Computed values

formula, case, theory, remark, harmonic vibrational wavenumber ν̃ [cm^-1]
amorphous SiO2 surface model (OH coverage = 4.1 nm⁻²), "band of the antisymmetric Si-O stretch of O bonded to two Si (the higher in wavenumber of 2 such; one mode per cell) at the reacting site after the step O-H* + O-SiMe2(NMe2)* → (O)2SiMe2* + HNMe2 (earlier: SiMe2(NMe2)2 binds at O-H and loses NMe2 as HNMe2), simulation cell of 1.5 nm²", r2SCAN+rVV10, "such values missed their lab check in r2SCAN+rVV10; one small patch, and a learned potential made the glass; the product may have lower forms", 1048